Calculated properties

Hf₂Zr₂Te₄SSe₃, free-standing 2D crystal by PET-OMAD-S (machine-learned potential) => energy of mixing from Hf2Zr2S5Se3 and Hf2Zr2Te5Se3 as such sheets 2.812 meV/atom
Hf₂Zr₂Te₃S₂Se₃, free-standing 2D crystal by PBEsol => energy of mixing from Hf2Zr2S5Se3 and Hf2Zr2Te5Se3 as such sheets -4.516 meV/atom